Calculated properties

formula  space group  system  functional  remark  result
ZrN  Fm-3m, #225  Cu solute, rich limits set by the pure elements or spontaneous vacancies, ignoring other compounds  PBEsol on r²SCAN geometries  the same calculation in r2SCAN missed its lab check  equilibrium activation energy for diffusion by the Zr vacancy mechanism, relative to its most stable site (Zr-rich limit) 7.46 eV; activation energy for N-vacancy-mediated diffusion at equilibrium under Zr-rich conditions, referenced to the most stable site 2.98 eV; activation energy for Zr-vacancy-mediated diffusion at equilibrium under N-rich conditions, referenced to the most stable site 2.93 eV; equilibrium activation energy for diffusion by the N vacancy mechanism, relative to its most stable site (N-rich limit) 10.34 eV
ZrB2  P6/mmm, #191  Mo solute, rich limits set by the pure elements or spontaneous vacancies, ignoring other compounds  RPBE on r²SCAN geometries  the same calculation in r2SCAN missed its lab check; may not be converged with the cell's size; this route is in doubt  equilibrium activation energy for diffusion by the Zr vacancy mechanism, relative to its most stable site (Zr-rich limit) 10.65 eV; activation energy for Zr-vacancy-mediated diffusion at equilibrium under B-rich conditions, referenced to the most stable site 7.66 eV